Calculated properties

compound	space group	system	theory	remark	result	measured
KGaSnS$_4$ (potassium gallium tin sulfide)	I$\bar{4}$, #82	+0.75% biaxial strain in the (001) plane	PBEsol	without LO-TO splitting	ω$_{max}$(Γ) 361 cm⁻¹	-
Sr$_2$Ir$_2$GaGe (strontium iridium gallium germanide)	P4mm, #99	-	LDA	-	DOS within ~0.2 eV of E$_F$ 0.513 states/eV per atom	-
delafossite CuAlO2	R-3m	+2% uniaxial strain along [0001]	MS-PBEl	-	calculated VBM–CBM gap 1.72 eV	-
Mg-Y-Sc compound Mg$_2$Y$_3$Sc	P4/mmm, #123	+3% uniaxial strain along [100]	PBEsol	-	atomic volume 27.0 A^3/atom	-
Mn-Fe compound Mn$_3$Fe$_5$	R32, #155	-	LAK	-	DOS within ~0.4 eV of E$_F$ 0.680 states/eV per atom; spin polarisation of the electronic states near the Fermi level -61.56 %; highest spin magnetic moment among all atomic sites 3.555 μ_B	-
LiCu2SbS4	I-4	-	PET-OMat-S (machine-learned potential)	without LO-TO splitting	ω$_{max}$(Γ) 381 cm⁻¹	-
RuPtO4	Cmmm	-1.2% biaxial strain in the (001) plane	MS1	-	atomic volume 10.6 A^3/atom	-
SrPtO$_3$ (strontium platinum oxide)	Imma, #74	+2% biaxial strain in the (100) plane	HSE06	-	calculated VBM–CBM gap 1.43 eV	-
Zr-V-Au compound Zr$_5$VAu$_2$	P$\bar{4}$m2, #115	-	r2SCAN	not the ground state	E$_f$ -0.33 eV atom⁻¹	-
Al$_4$Sb$_3$As	R$\bar{3}$m, #166	-	PET-OMAD-S (machine-learned potential)	-	lowest zone-center optical phonon frequency (negative if imaginary) 58.91 cm⁻¹	-
W$_2$Nb$_4$C$_5$Si	P3m1, #156	-	PBEsol	-	E$_f$ -0.23 eV atom⁻¹	-
AgB	P-3m1	-	LAK	-	DOS within ~0.2 eV of E$_F$ 0.317 states/eV per atom; average Fermi velocity 8.797 10⁵ m/s	-
Ag$_2$CaPbCl$_6$ (silver calcium lead chloride)	R3, #146	-	PBEsol	-	E$_f$ -1.25 eV atom⁻¹	-
Y-Au-Ga compound Y$_3$Au$_2$Ga	P4/mmm, #123	+1.5% uniaxial strain along [100], other dimensions held	r2SCAN	-	mean nearest-neighbour distance 3.105 angstrom; min. Ga–1NN distance 3.115 angstrom; first-shell Ga bond distance (max.) 3.115 angstrom	-
Cs$_2$TiSe$_3$ (cesium titanium selenide)	Cmcm, #63	+2% biaxial strain in the (010) plane	PBEsol	-	lowest zone-center optical phonon frequency (negative if imaginary) 31.41 cm⁻¹	-
WTaCu2	P-6m2	-	HSE06	-	E$_f$ 0.46 eV atom⁻¹	-
moissanite-6H (silicon carbide)	-	+1% biaxial strain in the (10-10) plane	PBEsol	-	calculated smallest direct gap 2.993 eV	unstrained SiC (cubic, F-43m): smallest direct gap 6.0 eV (300 K)
CuPbGeAs$_3$	P1, #1	-	PBEsol	-	E$_f$ 0.07 eV atom⁻¹	-
In-La-Zn-Al compound InLa$_2$Zn$_3$Al$_4$	P$\bar{4}$m2, #115	-	AM05	-	E$_f$ -0.40 eV atom⁻¹	-
Sc-Pd-Ag compound Sc$_3$Pd$_2$Ag	P4/mmm, #123	-	r2SCAN+rVV10	-	E$_f$ -0.71 eV atom⁻¹	-
Cu$_2$ZrP$_2$ (copper zirconium phosphide)	P$\bar{3}$m1, #164	+4.5% uniaxial strain along [0001]	HSE06	-	lowest zone-center optical phonon frequency (negative if imaginary) 109.8 cm⁻¹	-
W-Au-Pd compound W$_2$AuPd$_3$	Pmm2, #25	-	HSE06	-	E$_f$ 0.05 eV atom⁻¹	-
CoPdCu$_2$N (cobalt palladium copper nitride)	P4/mmm, #123	-	PBEsol	without LO-TO splitting	ω$_{max}$(Γ) 684 cm⁻¹	-
ZrTiPd$_2$Cu$_2$Al$_2$	P$\bar{4}$m2, #115	-	SCAN	-	calculated VBM–CBM gap 0.00 eV	-